Computed values

With HSE06 (partly with r2SCAN force constants) + T-matrix and Boltzmann transport, we obtain for C at an interstitial site in zinc-blende BN (charge -1, 1 unpaired electron, no free-carrier scattering, 1e20 defects/cm³) (remark: the same calculation in r2SCAN missed its lab check on dopants that give free carriers; the defect's scattering is probably a little low; leaves out scattering by the defect's spin or reorientation; from a small supercell, whose images affect the defect strongly) an avg. phonon-defect scattering rate (ΔIFC only, f = 3 THz) of 0.27 ns⁻¹, an avg. phonon-defect scattering rate (ΔIFC only, f = 4 THz) of 0.96 ns⁻¹, an avg. phonon-defect scattering rate (ΔIFC only, f = 6 THz) of 8.1 ns⁻¹, an avg. phonon-defect scattering rate (ΔIFC only, f = 8 THz) of 150 ns⁻¹, an avg. phonon-defect scattering rate (ΔIFC only, f = 12 THz) of 110 ns⁻¹ and an avg. phonon-defect scattering rate (ΔIFC only, f = 16 THz) of 94 ns⁻¹.
With PBEsol, we obtain for perovskite-phase BaZrO<sub>3</sub> with 2 nitrogen substituted for oxygen and 1 oxygen vacancy for every 8 formula units (lowest arrangement found, stress-free, space group Pm, pseudocubic axes a ≤ b ≤ c, single domain at 0 K and fixed strain) (remark: not checked against measurements; functionals disagree on whether it's polar; the cell is polar, so this may be a frozen ferroelectric's response; its symmetry isn't settled) a dielectric constant along a between fields of ±1 MV/cm of 53.1, a polarization change ΔP along a under an applied field of 1 MV/cm of 4.61 μC/cm2 and an energy stored per unit volume at 1 MV/cm in the a direction of 1.81 J/cm³.
With HSE06, we obtain for W_Zn + H near the interface of amorphous HfO<sub>2</sub> on amorphous InGaZn<sub>4</sub>O<sub>7</sub> (0.3 Å into the amorphous HfO2 from interface 1) (remark: one site in one model; the passivant doesn't stay bonded at the defect; this method missed its lab check) an a<sub>iso</sub> (183W, atom with the most spin, q = +4) of -161.4 MHz.
Calculations on N on O's site next to Si on Y's site in cubic Y2O3 (Ia-3) (charge 0, C1 symmetry, local vibrational mode: the 4th highest of 4, mainly a stretch of O-Si) with r2SCAN (remark: its lab check passed, but had no case like this) yield a harmonic ¹⁴N → ¹⁵N isotope shift for the defect N atom of -1.0 cm⁻¹, a Δω<sub>harm</sub> (²⁸Si→³⁰Si at defect Si) of -6.1 cm⁻¹ and a Δω<sub>harm</sub> (¹⁶O → ¹⁸O at an O site 1.73 Å from the defect Si) of -12.1 cm⁻¹.